At the r2SCAN level, a neutral vacancy on the silicon sublattice (V_{Si}) in ordered NiGe₀.₂₅Si₀.₇₅ in #11 (lattice site 2e, (x, y, z) = (0.18, 0.25, 0.79), at the Si-rich chemical potential) shows a formation energy of 1.57 eV.

According to r2SCAN, a neutral vacancy on the oxygen sublattice (V_{O}) in Ac₃Al₂RhO₉ in #164 (Wyckoff 6i, x = 0.17, y = 0.83, z = 0.18, oxygen-rich growth) has a formation energy of 4.17 eV.

At the r2SCAN level, a neutral vacancy on the nickel sublattice (V_{Ni}) in Ni₂Zn₃Si in #227 (Ni-rich regime) shows a formation energy of 1.38 eV.

According to r2SCAN, a neutral vacancy on the zinc sublattice (V_{Zn}) in Mn₃ZnC in #221 (Zn-rich regime) has a formation energy of 2.75 eV.

At the r2SCAN level, a neutral vacancy on the gallium sublattice (V_{Ga}) in Ga₈As₇N in #216 (lattice site 16e, (x, y, z) = (0.61, 0.61, 0.61), at the Ga-rich chemical potential) shows a formation energy of 2.80 eV.

According to r2SCAN+U, a neutral Ba vacancy in BaSrFe4O8 in P-31m (Ba-rich) has a formation energy of 9.23 eV.

According to r2SCAN, a neutral vacancy on the iridium sublattice (V_{Ir}) in Ca₂RuIrO₆ in #12 (Ir-rich regime) has a formation energy of 2.42 eV.

According to r2SCAN, a neutral vacancy on the zinc sublattice (V_{Zn}) in Zr₅ZnSn₃ in #193 (Zn-rich regime) has a formation energy of 1.10 eV.

According to r2SCAN, a neutral vacancy on the magnesium sublattice (V_{Mg}) in magnesium cyanamide in #166 (Mg-rich regime) has a formation energy of 7.13 eV.

At the r2SCAN+rVV10 level, a neutral vacancy on the sulfur sublattice (V_{S}) in CdInAsS in #160 (S-rich regime) shows a formation energy of 3.11 eV.

According to r2SCAN+U, a neutral vacancy on the vanadium sublattice (v_{V}) in C-type vanadium(III) metaphosphate in #9 (under V-rich growth conditions, 4a site at x = 0, y = 0.08, z = 0) has a formation energy of 9.81 eV.

According to r2SCAN+rVV10, a neutral vacancy on the gallium sublattice (V_{Ga}) in delta-gallium selenide in #186 (under Ga-rich growth conditions, 2a site at x = 0, y = 0, z = 0.08) has a formation energy of 2.66 eV.

At the r2SCAN level, a neutral vacancy on the tantalum sublattice (V_{Ta}) in Ba₂GaTaO₆ in #225 (Ta-rich regime) shows a formation energy of 15.78 eV.

At the r2SCAN level, a neutral Y vacancy in Y3Pt2Ga9 in Immm (site 4i at 0 0 0.32, Y-rich) shows a formation energy of 3.21 eV.

At the r2SCAN level, a neutral vacancy on the scandium sublattice (V_{Sc}) in yttrium scandate in #73 (8c site (0.46, 0, 0.25), under Sc-rich conditions) shows a formation energy of 13.32 eV.

According to r2SCAN+rVV10, a neutral Sr vacancy in Sr3As2 in Pnma (site 4c at 0.37 0.25 0.94, Sr-rich) has a formation energy of 3.80 eV.